When ZrSnSe2Te2 (C2/m) is calculated with PET-MAD-S 1.6 (machine-learned potential), the E_f is -0.79 eV/atom.
When Bi1 S1 Te1 (#1) is calculated with HISS+SOC, the calculated band gap Eg is 0.33 eV.
We ran HSE06 on Sc2Se3 (Pnma) (+4.5% biaxial strain in the (001) plane, other dimensions held) and found that its calculated smallest direct gap is 1.238 eV, its total energy per atom referenced to zero strain is 43.66 meV atom⁻¹ and its direction-averaged in-plane stress σip (positive for tension) is 6.310 GPa. As measured, unstrained Sc2Se3 (Fddd) has a band gap of 2.13 eV.
We ran LAK on Al1 Ir1 Rh1 Zn1 (#216) ((110) plane strained biaxially by -2.4%) and found that its density of states N(E) averaged over approximately EF ± 0.2 eV is 0.224 states/eV per atom and its average band velocity magnitude at EF is 10.09 10⁵ m/s.
When Ba2Co3IrAs4 (C222) is calculated with PBEsol (remark: doubtful: it relaxed to a cell whose proportions differ from the given one's by over 8%), the E_f is -0.66 eV/atom.
We ran PBEsol on Se3 W1 (#221) ((001) plane strained biaxially by +2.4%) and found that its direction-averaged in-plane stress σip (positive for tension) is 3.863 GPa.
We ran MACE-MPA-0 (machine-learned potential) on TaRu2In (Fm-3m) and found that its lowest optical-branch frequency at the BZ center (negative for an imaginary mode) is 145.1 1/cm.
When LiNaAlGaS4 (I-4) is calculated with revTPSS, the harmonic average of the effective mass of holes over crystal directions is 0.726 m_0 and the ΔE_mix vs. I-4 LiNaAl2S4 and I-4 LiNaGa2S4 is 1.830 meV atom⁻¹.
When Ag1 Nb1 Ni4 (#216) is calculated with PBEsol, the maximum phonon frequency at Γ (simulation cell) is 409.6 1/cm, the νH is 0.298, the longitudinal wave velocity of the polycrystalline aggregate is 6.045 km/s, the S-wave velocity of the polycrystalline material is 3.245 km/s and the Debye temperature (elastic) is 467.7 K.
When A15 Mo3Ir is calculated with PBEsol, the density of states N(E) averaged over approximately EF ± 0.2 eV is 1.166 states/eV per atom, the G_VRH is 119.3 GPa, the Young's modulus (Voigt–Reuss–Hill average) is 316.8 GPa, the elastic modulus C11 is 546.0 GPa, the elastic modulus C12 is 187.9 GPa and the elastic modulus C44 is 90.37 GPa.
When Cu1 Sc1 Si1 (#194) ((0001) plane strained biaxially by -0.8%) is calculated with r²SCAN-L, the V/N is 15.9 Å³/atom.
We ran r2SCAN on Zr4V4SnGe3 (I4mm) and found that its density of states N(E) averaged over approximately EF ± 0.4 eV is 0.484 states/eV per atom, its G_VRH is 70.04 GPa, its Young's modulus (Voigt–Reuss–Hill average) is 181.7 GPa, its maximum phonon frequency at Γ (simulation cell) is 304.7 1/cm, its ΔE_mix vs. P4/nmm ZrVSn and P4/nmm ZrVGe is 21.34 meV atom⁻¹ and its νH is 0.297.
When Mg1 Pd3 Sc2 (#123) is calculated with r2SCAN, the V/N is 17.2 Å³/atom.
When H4 In3 Se4 Tl1 (#1) (at the lattice parameters of TlIn3H4S4) is calculated with HSE06+D3(BJ), the calculated band gap Eg is 2.51 eV.
We ran r2SCAN on Al1 In2 N3 Ti6 (#12) and found that its ρ is 5.817 g/cm³, its mean NN distance is 2.296 Å, its cell parameter a is 5.249 Å, its length of lattice vector b is 9.093 Å, its lattice constant c is 7.222 Å and its conventional unit cell angle β is 104.0 degrees.
We ran HSE06 on Ag1 Cd1 Cs1 O2 (#12) and found that its calculated band gap Eg is 1.24 eV.
We ran optPBE-vdW on Se2 Y1 (#129) and found that its V/N is 23.4 Å³/atom.
We ran r2SCAN on MgZrRu4 (F-43m) (on the lattice of MgZrCo4) and found that its lowest optical-branch frequency at the BZ center (negative for an imaginary mode) is 90.42 1/cm.
We ran PBEsol on Be2 Se1 Te1 (#122) and found that its elastic modulus C13 is 46.62 GPa, its elastic modulus C33 is 113.8 GPa, its elastic modulus C44 is 58.35 GPa, its νH is 0.223, its longitudinal wave velocity of the polycrystalline aggregate is 5.216 km/s and its S-wave velocity of the polycrystalline material is 3.113 km/s.
When Al1 As2 In5 P4 (#156) (+2.4% equibiaxial strain in (0001), other strain components zero) is calculated with GW (G0W0 from HSE06), the calculated band gap Eg is 1.18 eV.
We ran PBEsol on Ga3 O7 V1 (#160) (+2% equibiaxial strain in (11-20), other strain components zero) (remark: without LO-TO splitting) and found that its top zone-centre optical mode is 972 1/cm.
When Li1 Mg2 Se4 Tl1 (#8) is calculated with PBEsol, the lowest optical-branch frequency at the BZ center (negative for an imaginary mode) is 37.36 1/cm.
When Zn2SnGe2O8 (C2/m) is calculated with r2SCAN, the static dielectric constant κ is 11.5.
When Ba3In2O6 (I4/mmm) (+3% shear strain between [110] and [001]) is calculated with LDA, the calculated smallest direct gap is 1.454 eV.
When Hf1 Hg2 Zr3 (#99) is calculated with PBEsol, the density of states N(E) averaged over approximately EF ± 0.2 eV is 1.029 states/eV per atom, the G_VRH is 25.70 GPa, the Young's modulus (Voigt–Reuss–Hill average) is 71.55 GPa, the elastic modulus C11 is 162.2 GPa, the elastic modulus C12 is 63.35 GPa and the elastic modulus C13 is 116.8 GPa.
We ran GFN1-xTB (tight binding) on Ga1 In1 N2 (#115) (under 20 GPa) and found that its V/N is 12.7 Å³/atom.
We ran r²SCAN+rVV10 on Ca2 Hf1 N4 Ta1 (#10) and found that its E_f is -1.70 eV/atom.
When Ca1 Cd2 Cs2 Se4 (#12) is calculated with PBEsol, the calculated smallest direct gap is 1.528 eV.
When Si4GeSn3 (P2) is calculated with r2SCAN, the density of states N(E) averaged over approximately EF ± 0.2 eV is 0.015 states/eV per atom.
We ran r²SCAN+rVV10 on Ag2 Cl6 Zr1 (#148) ((0001) plane strained biaxially by +1%) and found that its total energy per atom referenced to zero strain is 0.572 meV atom⁻¹ and its direction-averaged in-plane stress σip (positive for tension) is 0.384 GPa.
We ran PBEsol on B2 NiMn (Pm-3m) (+1.6% uniaxial strain along [110], other dimensions held) and found that its net magnetic moment μ is 2.16 μ_B/atom.
When Ag2 K1 Rb1 Se2 (#164) is calculated with PBEsol, the K0 is 32 GPa.